monoclinic In3AsS3 in Cm (+4.5% [001] uniaxial strain) was studied in HSE06 hybrid DFT (remark: without LO-TO splitting), where its highest zone-center phonon equals 350 cm⁻¹.